DFT results

Q: What does r2SCAN give for a (20-21)-oriented W<sub>2</sub>AlC surface [P6<sub>3</sub>/mmc] (remark: perhaps lowered by a distortion)?
A: The surface energy is 2.09 J/m².

Task: estimate the r²SCAN+D4 result for a (0001)-oriented W<sub>4</sub>TeS<sub>7</sub> surface [R3m].
Answer: surface energy 0.16 J/m²

Task: estimate the r²SCAN+rVV10 result for the (0001) surface of KHgSnNb3S6 [P63].
Answer: surface energy 0.26 J/m²

Task: estimate the r2SCAN result for the (20-21) surface of HfRu3Be2Al6 [P6/mmm].
Answer: surface energy 1.75 J/m²

Task: estimate the r2SCAN result for a (100)-oriented surface of thorium silicate (ThSiO<sub>4</sub>) [I4<sub>1</sub>/amd].
Answer: surface energy 0.91 J/m²

Task: estimate the r²SCAN+D4 result for a (01-13)-oriented BiV<sub>2</sub>Te<sub>3</sub>I surface [P3m1] (remark: may be polar).
Answer: surface energy 0.52 J/m²

Q: What does r²SCAN+rVV10 give for a (0001)-oriented SnNb<sub>2</sub>S<sub>4</sub> surface [R-3m]?
A: The surface energy is 0.23 J/m².

Task: estimate the PBEsol result for the (023) surface of Ti3BN [Cmcm].
Answer: surface energy 2.56 J/m²

Task: estimate the r²SCAN+U result for a (100)-oriented CaCu<sub>3</sub>O<sub>4</sub> surface [Pm-3n].
Answer: surface energy 1.48 J/m²

Task: estimate the r2SCAN result for a (010)-oriented LiSr<sub>4</sub>SiS<sub>4</sub> surface [Pban].
Answer: surface energy 0.40 J/m²

Q: What does r²SCAN+rVV10 give for a (100)-oriented PdIn<sub>2</sub>I<sub>8</sub> surface [C2/m]?
A: The surface energy is 0.16 J/m².

Task: estimate the r2SCAN result for the (001) surface of BaTiW29Al4Ge2B32 [Cm].
Answer: surface energy 0.84 J/m²

Q: What does PBEsol give for a (001)-oriented MgNiGa surface [P4/nmm] (spin-unpolarized)?
A: The surface energy is 0.73 J/m².

As measured, CaCO3 (R-3c) has a surface energy of 0.23 J/m² (single crystal, 298 K).
Q: What does r2SCAN give for a (112)-oriented aragonite calcium carbonate surface [Pnma]?
A: The surface energy is 0.60 J/m².

Q: What does r2SCAN give for a (101)-oriented NaZrPd<sub>6</sub> surface [P4/mmm]?
A: The surface energy is 1.53 J/m².

Task: estimate the r²SCAN+rVV10 result for a (061)-oriented Mo<sub>2</sub>SiS<sub>6</sub> surface [Cmm2] (remark: may be polar).
Answer: surface energy 0.57 J/m²